[DD-PBE0] Cl on O's site in amorphous InGaZnO4 of low density (5.24 g/cm³), at an O site originally bonded to Ga at 1.84 Å, Ga at 1.84 Å, Zn at 2.04 Å, Fermi level at the conduction band minimum, against ½Cl2 and ½O2 (remark: a learned potential made the glass; not checked against measurements; one site in one model): energy required to form the defect in charge state +1 = 2.40 eV, energy required to form the defect in charge state -1 = 2.90 eV
[rev-vdW-DF2] SiH(CH₃)₂* on Mo(110) (remark: this method missed its lab check): ΔE_f (vs. CH₄(g), SiH₄(g), H₂(g)) = -1.25 eV
[RPBE//rev-vdW-DF2] CHCHCHCHCCHC* on Ru(101̄1) (remark: the same calculation in rev-vdW-DF2 missed its lab check): formation energy relative to CH₄(g) and H₂(g) = 8.04 eV
[RPBE//rev-vdW-DF2] CHC adsorbed on Rh(111) precovered with 4.0 N per nm², 1.01 nm² cell (remark: the same calculation in rev-vdW-DF2 missed its lab check on clean surfaces): formation energy relative to CH₄(g) and H₂(g) = 3.56 eV, adsorption energy difference from the bare surface (positive if weaker) = 0.36 eV